Simulation summary

When CaMn16O32 in Pm is calculated with r2SCAN+U, the shortest Mn–O bond length is 1.84 Å and the shortest Ca–O bond length is 2.40 Å.
When Ir₂Sn₃ in P6₃/mmc is calculated with DFT-r2SCAN, the shortest Ir–Sn bond length is 2.66 Å.